Simulation summary

Within PET-OMat-S (machine-learned potential), ZnSiN2 [#166] is found to have a bulk modulus of 221 GPa.
ordered Ta0.5Nb0.5O2 [#65] was studied in SevenNet-0 (machine-learned potential), where its bulk modulus equals 215 GPa.
Within DFT (PBEsol), intermetallic LuIn2Ga [#123] is found to have a bulk modulus of 69 GPa.
Within DFT (PBEsol), β-MnNi is found to have a bulk modulus of 178 GPa.